DFT results

Crystal; Space group; Case; Functional; Result; observed
tetragonal lead titanate; P4mm, tetragonal; (001)-plane biaxial strain: +2%; GW (G₀W₀@PBE); calculated energy gap 3.13 eV; -
cadmoselite (cadmium selenide); -; -; r²SCAN; "G_VRH 14.87 GPa; Young's modulus (Voigt–Reuss–Hill average) 40.69 GPa; single-crystal elastic constant C11 72.31 GPa; single-crystal elastic constant C12 44.02 GPa; single-crystal elastic constant C13 37.13 GPa"; shear modulus 15.3 GPa, Young's modulus 50 GPa, C11 70.46 GPa (hexagonal, single crystal, 298 K), C12 46.1 GPa (wurtzite), C13 39.3 GPa (hexagonal, single crystal, constant electric field)
Ba2MnMoO6; Fm-3m; +4.5% biaxial strain in the (001) plane, other dimensions held; GGA-PBEsol; "mean nearest-neighbor separation 2.151 Å; minimum first-shell distance around Mn 2.064 Å; longest Mn bond length in the first coordination shell 2.244 Å"; -
rhombohedral InBN₂; R32, rhombohedral; -; rev-vdW-DF2; atomic volume 12.9 Å^3/atom; -